Simulation summary

r2SCAN+U run on FeBi3O6 (Cmc21), (010) face, top layer 2 O, then O finished: surface energy = 0.38 J/m2
r2SCAN+rVV10 run on Sb (Pm-3m), (100) surface, ending in Sb over Sb finished: surface energy = 0.50 J/m2